Simulation summary

Within hybrid DFT (HSE06), the sodium silver fluoride NaAgF₆ (space group R3̄m) (1.5 GPa) (remark: without LO-TO splitting) is found to have a highest phonon wavenumber at q = 0 (without LO–TO splitting) of 654 1/cm.
Within DFT (r2SCAN), half-Heusler BiCoHf (space group F4̄3m) (remark: without LO-TO splitting) is found to have a highest phonon wavenumber at q = 0 (without LO–TO splitting) of 220 1/cm.
Within DFT (PBEsol), the indium aluminum phosphide In₂Al₃P₅ (space group I4̄m2) (2 GPa) (remark: without LO-TO splitting) is found to have a highest phonon wavenumber at q = 0 (without LO–TO splitting) of 451 1/cm.
cubic SnCaO₃ was studied in DFT (PBEsol) (remark: without LO-TO splitting), where its highest phonon wavenumber at q = 0 (without LO–TO splitting) equals 741 1/cm.
CrSbF₆ (space group R3̄) (shear strain of +1.5% between the [11̄00] and [0001] directions) was studied in DFT (PBEsol) (remark: without LO-TO splitting), where its highest phonon wavenumber at q = 0 (without LO–TO splitting) equals 556 1/cm.
HfNb2CN2 (space group I4mm) was studied in DFT (PBEsol) (remark: without LO-TO splitting), where its highest phonon wavenumber at q = 0 (without LO–TO splitting) equals 675 1/cm.
Ga₃In₃As₄P₂ (space group P3m1) was studied in DFT (r2SCAN) (remark: without LO-TO splitting), where its highest phonon wavenumber at q = 0 (without LO–TO splitting) equals 359 1/cm.
Within PET-OMAD-S (machine-learned potential), Al₃InAs₂Sb₂ (space group R3m) (remark: without LO-TO splitting) is found to have a highest phonon wavenumber at q = 0 (without LO–TO splitting) of 348 1/cm.
Within DFT (PBEsol), the indium gallium aluminum antimonide InGa₂AlSb₄ (space group Cm) (remark: without LO-TO splitting) is found to have a highest phonon wavenumber at q = 0 (without LO–TO splitting) of 308 1/cm.
Within SOGGA11, CaPdGa2Ge (space group I4mm) (remark: without LO-TO splitting) is found to have a highest phonon wavenumber at q = 0 (without LO–TO splitting) of 208 1/cm.
Within DFT (PBEsol), cubic Mn3Ga (space group Fm-3m) (remark: without LO-TO splitting) is found to have a highest phonon wavenumber at q = 0 (without LO–TO splitting) of 270 1/cm.
CaIrPtSi2 (space group I-4m2) was studied in MACE-MPA-0 (machine-learned potential) (remark: without LO-TO splitting), where its highest phonon wavenumber at q = 0 (without LO–TO splitting) equals 378 1/cm.
Within EAM (force field), L12 Pt3Ag (space group Pm-3m) (+1.6% uniaxial strain along [001]) (remark: without LO-TO splitting) is found to have a highest phonon wavenumber at q = 0 (without LO–TO splitting) of 187 1/cm.
Within SevenNet-l3i5 (machine-learned potential), Zr₃C₂N (space group I4/mmm) (remark: without LO-TO splitting) is found to have a highest phonon wavenumber at q = 0 (without LO–TO splitting) of 571 1/cm.
ZnHg3S2Te2 (space group R3m) was studied in vdW-DF2 (remark: without LO-TO splitting), where its highest phonon wavenumber at q = 0 (without LO–TO splitting) equals 228 1/cm.
Cd2Hg3STe4 (space group Cm) (-2.4% uniaxial strain along [010], other dimensions held) was studied in Stillinger-Weber (force field) (remark: without LO-TO splitting), where its highest phonon wavenumber at q = 0 (without LO–TO splitting) equals 337 1/cm.